{"compound": "surface reaction CH3CH2OH_ads → CH3CH2O_ads + H_ads on Mo(110) with 5.3 × 10¹⁴ cm⁻² of preadsorbed I", "system": "surface cell area 1.12 nm²", "method": "RPBE//rev-vdW-DF2", "remark": "the layer rearranges into a higher form than its reference, and a lower one may exist; the reactant is unbound in this method, so this means little", "E_TS − E_IS, with the adsorbed reactant as initial state [eV]": 0.59}
{"compound": "the reaction CCHCCCHCHCC* → CHCCCHCHCC* + C* on Rh(100)", "method": "rev-vdW-DF2", "remark": "this method missed its lab check; close to its periodic image, so may depend on the cell's size", "E_TS − E_IS, with the adsorbed reactant as initial state [eV]": 0.99}
{"compound": "AlO* → Al* + O* step on the (110) surface of RuAl with mixed Al/Ru termination", "method": "optB88-vdW//rev-vdW-DF2", "remark": "the same calculation in rev-vdW-DF2 missed its lab check", "E_TS − E_IS, with the adsorbed reactant as initial state [eV]": 0.24}
{"compound": "H elimination from adsorbed SiHCl3 to adsorbed SiCl3 on Si-terminated IrSi(011) (lattice axes b < a < c) carrying 5.1 F/nm²", "system": "surface cell area 1.57 nm²", "method": "rev-vdW-DF2", "remark": "this method missed its lab check on clean surfaces' barriers", "E_TS − E_IS, with the adsorbed reactant as initial state [eV]": 0.36, "ΔΔE_TS (covered − clean, each vs. gas phase) [eV]": 0.32}
{"compound": "the reaction SiHCl3* → SiHCl2* + Cl* on Ni/Si-terminated NiSi(111) precovered with 1.9 (EtCp) per nm²", "system": "1.54 nm² cell", "method": "optB88-vdW//rev-vdW-DF2", "remark": "the same calculation in rev-vdW-DF2 missed its lab check on clean surfaces' barriers; the layer rearranges into a higher form than its reference, and a lower one may exist", "E_TS − E_IS, with the adsorbed reactant as initial state [eV]": 1.09, "reverse reaction barrier with respect to separately adsorbed products [eV]": 2.58, "E_TS relative to the gas-phase reactant [eV]": 0.40}
{"compound": "SiH2I2* → SiHI2* + H* on the Si-terminated NbSi2(10-12) surface with 7.8 CH3/nm² preadsorbed", "system": "surface cell area 1.53 nm²", "method": "rev-vdW-DF2", "remark": "this method missed its lab check on clean surfaces' barriers; the surface itself rearranges; an adsorbed state may be short-lived; it may split as it lands; the layer rearranges into a higher form than its reference, and a lower one may exist; may include a further rebuilding of the surface", "E_TS − E_IS, with the adsorbed reactant as initial state [eV]": 1.08}
{"compound": "the reaction SiH3N(CH3)2* → N(CH3)2* + SiH3* on Si-terminated CoSi2(111) precovered with 2.7 Me-amd per nm²", "system": "1.49 nm² cell, Me-amd: N,N'-dimethylacetamidinate", "method": "RPBE//rev-vdW-DF2", "remark": "an adsorbed state may be short-lived; the layer has a lower arrangement that the search missed; the layer rearranges into a higher form than its reference, and a lower one may exist; only an estimate, as no saddle converged; the reactant is unbound in this method, so this means little", "E_TS − E_IS, with the adsorbed reactant as initial state [eV]": 2.39}
{"compound": "reaction Al(N(CH3)2)2(dmap)* → Al(N(CH3)2)(dmap)* + N(CH3)2* on Al-terminated NiAl(100)", "system": "dmap: 1-dimethylamino-2-propoxide", "method": "optB88-vdW//rev-vdW-DF2", "remark": "the same calculation in rev-vdW-DF2 missed its lab check", "E_TS − E_IS, with the adsorbed reactant as initial state [eV]": 0.61, "E_TS relative to the gas-phase reactant [eV]": -2.87}
{"compound": "CH2C(O)CHC(CH2)O* → CH2C(O)CHC(CH)O* + H* on Ir(100)", "method": "RPBE//rev-vdW-DF2", "E_TS − E_IS, with the adsorbed reactant as initial state [eV]": 0.60}
{"compound": "reaction CH3CH(CH3)OH* → CH3C(CH3)OH* + H* on Ru(0001) precovered with 0.6 p-cymene per nm²", "system": "1.59 nm² cell, cymene: p-cymene", "method": "r²SCAN+rVV10//rev-vdW-DF2", "remark": "the same calculation in rev-vdW-DF2 missed its lab check on clean surfaces' barriers", "E_TS − E_IS, with the adsorbed reactant as initial state [eV]": 0.83}
{"compound": "reaction OH* → H* + O* on Al/Rh-terminated RhAl(110) precovered with 5.9 Al(CH3) per nm²", "system": "surface cell area 1.01 nm²", "method": "r²SCAN+rVV10//rev-vdW-DF2", "remark": "the same calculation in rev-vdW-DF2 missed its lab check on clean surfaces' barriers; the surface itself rearranges; the layer rearranges into a higher form than its reference, and a lower one may exist; only an estimate, as no saddle converged", "E_TS − E_IS, with the adsorbed reactant as initial state [eV]": 1.60}
{"compound": "reaction Hf(N(CH3)2)3(NH2)(Cp)* → Hf(N(CH3)2)2(NH2)(Cp)* + N(CH3)2* on Hf/N-terminated HfN(100)", "method": "r²SCAN+rVV10//rev-vdW-DF2", "remark": "the same calculation in rev-vdW-DF2 missed its lab check", "E_TS − E_IS, with the adsorbed reactant as initial state [eV]": 0.54}
{"compound": "the reaction Si2H6* → 2 SiH3* on Si-terminated tetragonal MoSi2(112) precovered with 19.4 Mo per nm²", "system": "1.24 nm² cell", "method": "optB88-vdW//rev-vdW-DF2", "remark": "the same calculation in rev-vdW-DF2 missed its lab check on clean surfaces' barriers; the surface itself rearranges; the layer rearranges into a lower form than its reference; an adsorbed state may be short-lived; it may split as it lands; the path may rise further; only an estimate, as no saddle converged; further bonds break past the saddle", "E_TS − E_IS, with the adsorbed reactant as initial state [eV]": 0.28}
{"compound": "the reaction Al(CH3CH(CH2)CH3)Cl* → Al(CH3CH(CH2)CH3)* + Cl* on Al/Cu-terminated η2-CuAl(001) (axes b < c < a)", "method": "optB88-vdW//rev-vdW-DF2", "remark": "the same calculation in rev-vdW-DF2 missed its lab check", "E_TS − E_IS, with the adsorbed reactant as initial state [eV]": 0.44}
{"compound": "*CH3CH(CH3)NCHCH → *CH3CH(CH3)N + *C2H2 on the Al-terminated (10-11) facet of Ni2Al3", "method": "rev-vdW-DF2", "remark": "this method missed its lab check", "E_TS − E_IS, with the adsorbed reactant as initial state [eV]": 1.29}
{"compound": "the reaction Cu(hfac)(cod)* → Cu(cod)* + hfac* on Al-terminated θ-CuAl2(001) precovered with 15.9 Al per nm²", "system": "1.83 nm² cell, cod: 1,5-cyclooctadiene, hfac: hexafluoroacetylacetonate", "method": "RPBE//rev-vdW-DF2", "remark": "the surface itself rearranges; the saddle has no imaginary mode on a rigid slab", "E_TS − E_IS, with the adsorbed reactant as initial state [eV]": 0.15}
{"compound": "the reaction SiHCl3* → SiHCl2* + Cl* on Ni-terminated δ-Ni2Si(100) (axes b < a < c) precovered with 13.4 Si per nm²", "system": "1.05 nm² cell", "method": "rev-vdW-DF2", "remark": "this method missed its lab check on clean surfaces' barriers", "E_TS − E_IS, with the adsorbed reactant as initial state [eV]": 0.49, "E_TS relative to the gas-phase reactant [eV]": 0.02}
{"compound": "Al(CH3)2BrCl* → Al(CH3)BrCl* + CH3* on aluminum-terminated D0₂₃-phase ZrAl3(110)", "method": "optB88-vdW//rev-vdW-DF2", "remark": "the same calculation in rev-vdW-DF2 missed its lab check", "E_TS − E_IS, with the adsorbed reactant as initial state [eV]": 1.13}
{"compound": "SiCl4(ads) → SiCl3(ads) + Cl(ads) on tetragonal WSi2(112) (Si termination, Cl precoverage 8.0 nm⁻²)", "system": "surface cell area 1.24 nm²", "method": "rev-vdW-DF2", "remark": "this method missed its lab check on clean surfaces' barriers; the surface itself rearranges; the layer has a lower arrangement that the search missed; the barrier may be too high, as the path starts above the reactants' lowest state; the layer rearranges into a higher form than its reference, and a lower one may exist; may include a further rebuilding of the surface", "E_TS − E_IS, with the adsorbed reactant as initial state [eV]": 2.90}
{"compound": "reaction Ti(N(CH3)2)2* → Ti(CH3NCH2)(N(CH3)2)* + H* on Si/Ti-terminated Ti5Si3(0001)", "method": "RPBE//rev-vdW-DF2", "remark": "the program warned about an electronic state", "E_TS − E_IS, with the adsorbed reactant as initial state [eV]": 0.07}
{"compound": "the reaction Si2Cl6* → SiCl2SiCl3* + Cl* on Si-terminated PtSi(011) (axes b < a < c) precovered with 5.7 Cl per nm²", "system": "1.58 nm² cell", "method": "RPBE//rev-vdW-DF2", "remark": "the surface itself rearranges; DFT didn't follow the whole path; the reactant is unbound in this method, so this means little", "E_TS − E_IS, with the adsorbed reactant as initial state [eV]": 3.48}
{"compound": "the reaction Sc(Me-amd)Cp2* → Sc(CH3NC(CH3)NCH2)Cp2* + H* on Al/Sc-terminated Al3Sc(111) precovered with 2.0 (Cp) per nm²", "system": "2.03 nm² cell, Me-amd: N,N'-dimethylacetamidinate", "method": "rev-vdW-DF2", "remark": "this method missed its lab check on clean surfaces' barriers", "E_TS − E_IS, with the adsorbed reactant as initial state [eV]": 1.14, "ΔΔE_TS (covered − clean, each vs. gas phase) [eV]": 0.10}
{"compound": "surface reaction Si2Cl6* → SiCl2SiCl3* + Cl* on silicon-terminated C54-TiSi2(111) precovered with 8.8 chlorine atoms/nm²", "system": "surface cell area 1.36 nm²", "method": "r²SCAN+rVV10//rev-vdW-DF2", "remark": "the same calculation in rev-vdW-DF2 missed its lab check on clean surfaces' barriers; the surface itself rearranges; the layer rearranges into a lower form than its reference; the layer has a lower arrangement that the search missed; counts from the reactant's rearranged layer; the search may have missed a lower arrangement of the layer; may include a further rebuilding of the surface", "E_TS − E_IS, with the adsorbed reactant as initial state [eV]": 2.17}
{"compound": "HCHO(ads) → CH2(ads) + O(ads) on HfSi(210) (Si termination, b < c < a setting)", "method": "rev-vdW-DF2", "remark": "this method missed its lab check", "E_TS − E_IS, with the adsorbed reactant as initial state [eV]": 0.80, "E_TS relative to the gas-phase reactant [eV]": -1.10}